Computed values

Q: What does PET-OMAD-S (machine-learned potential) give for B2InN2Sb in No. 8?
A: The E_form is 0.12 eV/atom.

Task: estimate the r2SCAN result for ordered Fe3Ge0.5Si0.5 in No. 123 (under biaxial strain of -1% in the (001) plane).
Answer: density of states within about 0.2 eV of the Fermi energy 0.456 states/eV per atom, spin polarisation near the Fermi level 0.52 % and maximum site-projected spin moment 2.641 μB

Task: estimate the PBE result for Al2NbNi in No. 119 (under biaxial strain of +3% in the (001) plane).
Answer: minimum optical phonon frequency ω_min at the Γ point (imaginary modes negative) 117.7 cm-1

Q: What does AM05 give for WC in P63mc (-2% biaxial strain in the (0001) plane)?
A: The theoretical E_gap is 0.00 eV.
In the lab, unstrained WC (P-6m2) shows a band gap of 0 eV (a metal, no gap).

Task: estimate the WC result for ordered AlP0.5As0.5 in No. 115 (applied [100]–[001] shear of +1.5%).
Answer: theoretical smallest direct gap 1.289 eV

Q: What does PBE give for BaSi in Cmcm (remark: doubtful)?
A: The mean Fermi velocity ⟨vF⟩ is 3.090 10⁵ m/s.

Q: What does PBE give for ordered Ta0.2Nb0.8C in No. 166 (under biaxial strain of +4.5% in the (0001) plane)?
A: The volume per atom is 11.9 Å³ per atom.

Q: What does SevenNet-0 (machine-learned potential) give for InO8Si2Ta in No. 119?
A: The E_form is -2.49 eV/atom.

Task: estimate the SevenNet-0 (machine-learned potential) result for Bi2FeO6Ru in No. 146 (under biaxial strain of -3% in the (11-20) plane).
Answer: E_strain 8.895 meV per atom and average of the two in-plane principal stresses (tension taken as positive) -2.908 GPa

Task: estimate the SevenNet-0 (machine-learned potential) result for NbW3 in P2/m.
Answer: bulk modulus B 280 GPa

Q: What does revTPSS give for AlCoMoTi in No. 216 (same cell size and shape as TiWMoAl) (remark: doubtful)?
A: The mean Fermi velocity ⟨vF⟩ is 2.645 10⁵ m/s.

Task: estimate the GFN1-xTB (tight binding) result for C7PbSi6 in No. 119.
Answer: volume per atom 12.0 Å³ per atom

Q: What does PET-OMat-S (machine-learned potential) give for Co3GeSi2SnV3 in No. 6?
A: The E_form is -0.26 eV/atom.

Task: estimate the MS2 result for As3O12RbSn2 in No. 148 (same cell size and shape as RbSn2P3O12).
Answer: conduction-band effective mass 0.41 m_0

Task: estimate the RPBE result for rock-salt SrSe in Fm-3m (at 4 GPa).
Answer: theoretical smallest direct gap 3.056 eV
As measured, SrSe (NaCl type, Fm-3m) at ambient pressure has a smallest direct gap of 4.47 eV (single crystal, 2 K, direct gap at X point).

Task: estimate the PBE result for GeO4Ti in No. 113.
Answer: ρ 4.988 g/cm³, mean NN distance 1.923 angstrom, a-axis lattice constant 4.551 angstrom, c-axis lattice parameter 5.931 angstrom and average nearest-neighbor distance at the 6-coordinate Ti site 1.972 angstrom